{"compound": "amorphous SiO2 film surface with an areal OH density of 4.1/nm²", "system": "bis(cyclopentadienyl)ruthenium adsorbed on a full inhibitor layer of (dimethylamino)trimethylsilane (bound by SiMe3(NMe2) + H* → SiC3H9* + C2H7N; 2.8 per nm²), in-plane cell area 1.45 nm²", "method": "optB88-vdW//r²SCAN+rVV10", "remark": "not checked against measurements; one patch of a glass that a learned potential made; the slab has a lower form", "molecular ΔE_ads (negative for binding) [eV]": -0.72}
{"compound": "bare Ru(0001) slab", "system": "dicarbonyl(cyclopentadienyl)cobalt adsorbed on a full inhibitor layer of aniline (bound by aniline → C6H6N* + ½ H2; 1.9 per nm²), less one molecule per cell,, in-plane cell area 1.57 nm²", "method": "optB88-vdW//r²SCAN+rVV10", "remark": "not checked against measurements", "molecular ΔE_ads (negative for binding) [eV]": -3.30}
{"compound": "a-Si3N4 with 4.3 NH2/nm² and 4.3 NH/nm²", "system": "HfI4 adsorbed on a full inhibitor layer of acetic acid (bound by AcOH + NH2* → C2H3O2* + NH3; 4.3 per nm²), less one molecule per cell,, in-plane cell area 1.16 nm²", "method": "HSE06-D3(BJ)//r²SCAN+rVV10", "remark": "not checked against measurements; one patch of a glass that a learned potential made; the slab has a lower form", "molecular ΔE_ads (negative for binding) [eV]": -2.25}
{"compound": "bare W(110) slab", "system": "tricarbonyl(trimethylenemethane)ruthenium adsorbed on a full inhibitor layer of ethanol (bound by EtOH → C2H5O* + ½ H2; 6.7 per nm²), less one molecule per cell,, in-plane cell area 1.48 nm²", "method": "optB88-vdW//r²SCAN+rVV10", "remark": "not checked against measurements; it binds more strongly between the inhibitors; the reference layer relaxed to a lower form", "molecular ΔE_ads (negative for binding) [eV]": -0.41}
{"compound": "amorphous HfO2 film surface with an areal OH density of 6.7/nm²", "system": "tetrakis(dimethylamido)hafnium adsorbed on a full inhibitor layer of ethanethiol (bound by EtSH + OH* → C2H5S* + H2O; 3.3 per nm²), in-plane cell area 1.19 nm²", "method": "HSE06-D3(BJ)//r²SCAN+rVV10", "remark": "not checked against measurements; one patch of a glass that a learned potential made", "molecular ΔE_ads (negative for binding) [eV]": -0.93}